First-principles data

compound; symmetry; functional; remark; ΔEf [eV per atom]
MgCoGa2; P21/c; TM; doubtful: it includes the strain energy of another functional's geometry; -0.3
LaCoRhPt3; Imma, No. 74; LDA; "not the ground state; doubtful: it includes the strain energy of another functional's geometry"; -0.5
Hg2Zn5Te7; Cm, No. 8; r²SCAN+D3(BJ)-ATM; -; -0.4
NbMo4WCN5; Pm, No. 6; PBEsol; -; -0.6
CuAg3Bi2O8; P-1, No. 2; HSE06; doubtful: it includes the strain energy of another functional's geometry; -0.3
Zn2AlInN2O2; Pc; PBEsol+D3; -; -1.3
B8P6SbAs; Amm2, No. 38; RPA@r²SCAN; -; -0.3
Ba4CaZn; P4/mmm, No. 123; r2SCAN; -; 0.0